PBEsol run on hexagonal diamond Si(11-20) (P6₃/mmc), hydrogen-terminated film, 3.8 Å thick finished: ionization energy = 5.64 eV
PBEsol run on stishovite (SiO₂) (P4₂/mnm), (100) surface plane, 12.7 Å slab finished: ionization energy = 8.54 eV; vs experimental value: SiO2 (amorphous): ionisation energy = 9.4 eV
vdW-DF-cx run on tungsten molybdenum sulfide WMo₂S₆ (Cm), sheet, 2 layers thick (remark: doubtful) finished: ionization energy = 5.51 eV
LDA run on Mo4SeS5Te2, sheet (remark: doubtful) finished: ionization energy = 5.59 eV